Simulation summary

crystal	symmetry	experiment	functional	computed electronic band gap [eV]
RuPtSb6	C2/m	-	HSE06	0.07
NH4In8(PH4)I10	P1	-	r2SCAN+rVV10	1.71
Bi2MgO2F4	Pbca	-	HSE06	4.44
Rb2Se5	P212121	-	HSE06	1.65
Ge5Si	Pbam	-	HSE06	0.92
Be6SiO8	Pnma	-	HSE06	8.65
MgVO2	I4_1/amd	-	r2SCAN+U	2.06
BeS	P6_3/mmc	BeS (F-43m): band gap = 5.5 eV	an optimally tuned hybrid	2.46
K2FeO3	Pbcn	-	r2SCAN+U	1.13
Ti2Nb2W2Zn	I4/mmm	-	r2SCAN	0.00
Cs8NaYZr3As8	P222	-	HSE06	1.21
HfW3O8	P3m1	-	HSE06	1.94